Simulation summary

Compound & Space group & Theory & Formation energy from the elements [eV per atom] \\
\hline
BeMg2SeTe2 & Imm2 & HSE06 & -0.90 \\
Y2Ag2Cd3 & C2/m & HSE06 & -0.32 \\